Ir<sub>3</sub>MnO<sub>8</sub> (space group R-3m, rhombohedral) by GAM (remark: doubtful) => total magnetic moment per atom 0.02 Bohr magnetons per atom
Cr<sub>3</sub>Te<sub>2</sub>Se<sub>2</sub> (space group C2/m, monoclinic), ferromagnetic by HSE06 => total magnetic moment per atom 1.43 Bohr magnetons per atom
CoPb<sub>2</sub>TeO<sub>6</sub> (space group R-3, rhombohedral), +3.6% strain applied along the [0001] axis by r²SCAN => total magnetic moment per atom 0.30 Bohr magnetons per atom
Eu2MgZnAl6 (space group C222), +3% biaxial strain in the (100) plane by PBEsol => total magnetic moment per atom 1.40 Bohr magnetons per atom
VMo<sub>2</sub>Se<sub>4</sub>Te<sub>2</sub> (space group P3m1, trigonal) by optPBE-vdW => total magnetic moment per atom 0.11 Bohr magnetons per atom
AuRuF<sub>6</sub> (space group R-3m, rhombohedral) by PBEsol => total magnetic moment per atom 0.38 Bohr magnetons per atom
Sn<sub>4</sub>Ru<sub>6</sub>Pd (space group P3m1, trigonal), pressure: 6 GPa by AM05+SOC => total magnetic moment per atom 0.00 Bohr magnetons per atom
Pt<sub>2</sub>PuSi<sub>2</sub> (space group P4/nmm, tetragonal), biaxial ε<sub>∥</sub> = +1.5%, (001) plane by vdW-DF2 (remark: not the ground state) => total magnetic moment per atom 1.06 Bohr magnetons per atom
FeCoPd4Ni5 (space group Cm), +3% biaxial strain in the (001) plane by BEEF-vdW => total magnetic moment per atom 0.84 Bohr magnetons per atom
GaRuU (space group P-62m, hexagonal) by r²SCAN => total magnetic moment per atom 0.65 Bohr magnetons per atom
In<sub>2</sub>Co<sub>3</sub> (space group P-3m1, trigonal) by r²SCAN => total magnetic moment per atom 1.01 Bohr magnetons per atom
Co<sub>2</sub>Cu<sub>2</sub>TeO<sub>6</sub> (space group C2/m, monoclinic) by OFR2 => total magnetic moment per atom 0.55 Bohr magnetons per atom
CuNi<sub>2</sub>Au<sub>4</sub>Co (space group P4mm, tetragonal) by PBEsol => total magnetic moment per atom 0.27 Bohr magnetons per atom
SnCo<sub>2</sub>Cr (space group Fm-3m, cubic) by vdW-DF-cx => total magnetic moment per atom 1.00 Bohr magnetons per atom
CdVBr<sub>4</sub> (space group C2/m, monoclinic), ↑↑ spin arrangement by DSH => total magnetic moment per atom 0.50 Bohr magnetons per atom
Co<sub>2</sub>SrBaO<sub>6</sub> (space group P4/mmm, tetragonal), initial space group P4/mmm by revTPSS => total magnetic moment per atom 0.54 Bohr magnetons per atom
Co<sub>4</sub>Fe<sub>3</sub>Si (space group I4/mmm, tetragonal) by PBEsol+SOC => total magnetic moment per atom 1.70 Bohr magnetons per atom
Zn<sub>4</sub>CoNb<sub>5</sub> (space group P4/mmm, tetragonal) by HSE06 (remark: doubtful) => total magnetic moment per atom 0.22 Bohr magnetons per atom
Co4Ga (space group I4/m), -3.6% biaxial strain in the (001) plane, other dimensions held by LDA => total magnetic moment per atom 0.80 Bohr magnetons per atom
ScPtCo2 (space group P4/mmm), spins 90° spiral by PBEsol => total magnetic moment per atom 0.00 Bohr magnetons per atom
BaCaMn8As4 (space group P2/m) by r²SCAN+rVV10 (remark: doubtful: the cells may be in different spin or electronic states, so their differences needn't come from the stated change) => total magnetic moment per atom 2.36 Bohr magnetons per atom
Al<sub>3</sub>Cu<sub>6</sub>Eu<sub>2</sub>Ba (space group C2/m, monoclinic), biaxial ε<sub>∥</sub> = +3.6%, (010) plane by r²SCAN => total magnetic moment per atom 1.23 Bohr magnetons per atom
Sn<sub>4</sub>Fe<sub>3</sub> (space group C2/m, monoclinic), pressure: 1.5 GPa by r²SCAN => total magnetic moment per atom 0.00 Bohr magnetons per atom
VTi<sub>2</sub>HfO<sub>8</sub> (space group C222, orthorhombic), +1.6% biaxial (100) strain at constant perpendicular cell length by PBEsol => total magnetic moment per atom 0.08 Bohr magnetons per atom